DFT results

According to r2SCAN, monoclinic niobium tungsten carbide Nb$_3$W$_3$C$_5$ (Cm, #8) (+0.8% biaxial strain in the (001) plane) has a density of states N(E) averaged over approximately E$_F$ ± 0.4 eV of 0.386 states/eV per atom, an E$_{strain}$ of 2.033 meV/atom and an average in-plane stress (tensile positive) of 3.550 GPa.
At the RPBE level, tetragonal lead calcium hafnium oxide PbCaHf$_2$O$_6$ (P4/mmm, #123) shows a calculated lowest direct bandgap of 3.615 eV.
At the PBE+U level, monoclinic cesium cobalt chromium fluoride CsCoCrF$_6$ (C2/m, #12) shows a V/N of 16.3 A^3/atom.
According to PET-OMat-S+D3(BJ) (machine-learned potential), rhombohedral sodium indium selenide NaInSe$_2$ (R$\bar{3}$m, #166) has a softest optical mode frequency at q = 0 (negative if unstable) of 94.80 cm^-1.
According to LDA, 1T-nickel ditelluride (P$\bar{3}$m1, #164) has a density of states N(E) averaged over approximately E$_F$ ± 0.2 eV of 0.536 states/eV per atom and an average v$_F$ of 6.163 10⁵ m/s.
At the HSE06 level, rhombohedral MgTiO$_3$ (magnesium titanium trioxide) (R$\bar{3}$, #148) (on the lattice of MnTiO3) shows a calculated energy band gap of 5.06 eV. Measurements on unstrained MgTiO3 (R-3) find a band gap of 3.7 eV (298 K).
At the PBEsol level, Fe3Pt2Ni3 (P4mm) (-4.5% uniaxial strain along [110]) shows an avg. transverse strain ε$_T$ of 1.251 %.
At the rev-vdW-DF2 level, orthorhombic GeO (germanous oxide) (Cmce, #64) shows a V/N of 15.1 A^3/atom.
According to HSE06, AlSb (aluminium antimonide) has a calculated energy band gap of 1.84 eV. In the lab, it shows a band gap of 1.6 eV (300 K).
At the r2SCAN level, cubic zinc cadmium selenide ZnCd$_3$Se$_4$ (P$\bar{4}$3m, #215) shows a stiffness matrix element C44 of 25.61 GPa, a Poisson's ratio (Hill) of 0.352, an isotropic aggregate V$_P$ of 3.785 km/s, a transverse acoustic velocity v$_T$ in polycrystalline form of 1.808 km/s and a Θ$_D$ (elastic) of 201.3 K.
At the PBEsol level, monoclinic zinc nickel oxide ZnNiO$_2$ (C2/m, #12) (remark: not the ground state) shows an average distance from the Zn site to its 6 nearest neighbors of 2.124 Å.
According to HSE06@PBE, rhombohedral Al$_2$Cs$_2$SO$_3$ (R$\bar{3}$m, #166) (+1.5% biaxial strain in the (0001) plane) has a calculated energy band gap of 4.47 eV.
According to PET-MAD-S 1.6 (machine-learned potential), trigonal Pt-Cu compound PtCu$_2$ (P$\bar{3}$m1, #164) (+1.5% biaxial strain in the (0001) plane) has a softest optical mode frequency at q = 0 (negative if unstable) of 87.09 cm^-1.
According to r2SCAN, tetragonal Co-Ga-Al compound Co$_2$GaAl (P4/mmm, #123) (+1% uniaxial strain along [110]) has a density of states N(E) averaged over approximately E$_F$ ± 0.2 eV of 0.459 states/eV per atom and an average v$_F$ of 2.477 10⁵ m/s.
According to TPSS, monoclinic La-Zr-Al compound LaZrAl$_8$ (C2/m, #12) has a calculated energy band gap of 0.00 eV.
According to PBE, a nanosheet of InB$_2$N$_3$ (+3% uniaxial strain in its plane, at right angles to a shortest lattice vector) has a VBM depth below vacuum of 5.19 eV.